{"formula": "h-BN", "sg": "P63/mmc", "case": "vacancy of N, at the measured lattice, charge -1, atom: B with 3 N at 1.43 to 1.45 Å, 2.9 Å from the defect", "xc": "HSE06 ΔSCF on r2SCAN geometries", "remark": "such values missed their lab check, which had only other elements", "B 1s core-level binding energy shift from the defect-free crystal [eV]": -1.79}
{"formula": "4H-SiC", "sg": "P63mc", "case": "B on Si's site next to interstitial C, 4H polytype, charge -1, on the Si site with 4 C at 1.88 to 1.89 Å, atom: B with 3 C at 1.48 to 1.61 Å, part of the defect", "xc": "r2SCAN ΔSCF", "remark": "such values missed their lab check, which had only other elements", "B 1s XPS chemical shift vs. B on the Si site (q = -1) [eV]": -0.55, "B 1s BE shift due to initial-state effects, relative to the B-on-Si defect at q = -1 [eV]": -0.82, "final-state contribution to the B 1s core-level shift relative to B on the Si site in charge state -1 [eV]": 0.27}
{"formula": "cubic boron monoarsenide", "case": "Hᵢ-v_B, charge -2, atom: B with 4 As at 2.05 to 2.08 Å, 3.4 Å from the defect", "xc": "PBEsol ΔSCF on r2SCAN geometries", "remark": "such values missed their lab check, which had only other elements", "B 1s core-level binding energy shift from the defect-free crystal [eV]": -0.93}